Simulation summary

Na2MgSnSe4 (space group I-4)
functional: PET-OMAD-S (machine-learned potential)
elastic constant C11: 55.74 GPa
elastic constant C12: 20.28 GPa
elastic constant C13: 21.15 GPa
elastic constant C33: 16.50 GPa
elastic constant C44: 12.28 GPa

Ba2RhNi2 (space group R-3m)
functional: SevenNet-0 (machine-learned potential)
elastic constant C11: 100.9 GPa
elastic constant C12: 51.05 GPa
elastic constant C13: -0.10 GPa
elastic constant C33: -1.07 GPa
elastic constant C44: -0.01 GPa

SrBi2ZrO6 (space group R3)
functional: GGA-PBEsol
remark: doubtful: the cell is unstable against strain in DFT
elastic constant C11: 153.2 GPa
elastic constant C12: 122.9 GPa
elastic constant C13: 59.36 GPa
elastic constant C33: 100.5 GPa
elastic constant C44: 31.26 GPa

NaAlPo2 (space group I4/mcm)
functional: GGA-PBEsol
elastic constant C11: 26.11 GPa
elastic constant C12: 26.45 GPa
elastic constant C13: 12.26 GPa
elastic constant C33: 68.11 GPa
elastic constant C44: 12.12 GPa

Mg3YZn3 (space group P6_3/m)
functional: PET-OMat-S (machine-learned potential)
elastic constant C11: 44.66 GPa
elastic constant C12: 44.63 GPa
elastic constant C13: 40.02 GPa
elastic constant C33: 94.89 GPa
elastic constant C44: 24.89 GPa

CdSnZn2Te4 (space group I-4)
functional: GGA-PBEsol
remark: doubtful: the cell is unstable against strain in DFT
elastic constant C11: 51.67 GPa
elastic constant C12: 37.35 GPa
elastic constant C13: 35.26 GPa
elastic constant C33: 44.21 GPa
elastic constant C44: -9.07 GPa

Zr2PdZn2 (space group P4/mbm)
functional: MACE-MPA-0 (machine-learned potential)
remark: doubtful: it relaxed to a cell whose proportions differ from the given one's by over 8%
elastic constant C11: -41.83 GPa
elastic constant C12: 280.8 GPa
elastic constant C13: 95.10 GPa
elastic constant C33: 140.0 GPa
elastic constant C44: 57.05 GPa

Sr2TiMnSe6 (space group P-3m1)
functional: PET-OMat-S (machine-learned potential)
elastic constant C11: 63.11 GPa
elastic constant C12: 36.84 GPa
elastic constant C13: 13.45 GPa
elastic constant C33: 51.75 GPa
elastic constant C44: -14.37 GPa
highest zone-centre vibration of the computed cell: 280.4 cm⁻¹